Within r2SCAN on r2SCAN+rVV10 geometries, a surface F atom (bonded to Hf; 0.5 Å below the adsorbate-free surface's top heavy atom) beside intact adsorbed HCOOH on fluorinated (-111) face of monoclinic-phase HfO2 carrying 18.3 fluorine atoms per square nanometer (surface concentration Γ = 0.76 nm⁻²) (remark: the surface is metastable, as it has a lower form; a bond of the surface opens) is found to have a Bader charge of F (ground state) of -0.68 e and a Bader charge of F (with the core hole, counting its charge) of 0.05 e. Within r2SCAN on r2SCAN+rVV10 geometries, an F atom (bonded to Sn; accepting an H bond from O; one of 2 alike) of intact adsorbed SnF4 on OH-terminated α-cristobalite SiO2(101) bearing 4.9 single Si–OH groups per square nanometer (surface concentration Γ = 0.61 nm⁻²) is found to have a Bader charge of F (ground state) of -0.72 e, a Bader charge of F (with the core hole, counting its charge) of 0.02 e and an adsorbate's gain of Bader electrons with the core hole (which overstates the charge transfer) of 0.15. Within r2SCAN on r2SCAN+rVV10 geometries, an F atom (bonded to C, and to Al of the surface; one of 2 alike) of intact adsorbed hexafluoroacetylacetone (enol) on clean α-Al2O3(0001) slab (surface concentration Γ = 0.73 nm⁻²) (remark: at best metastable, as a reacted form is lower; a bond of the surface opens) is found to have a Bader charge of F (ground state) of -0.69 e, a Bader charge of F (with the core hole, counting its charge) of 0.02 e, an adsorbate's gain of Bader electrons with the core hole (which overstates the charge transfer) of 0.14 and a range of the initial-state F 1s shifts over the like atoms (highest less lowest) of 0.18 eV.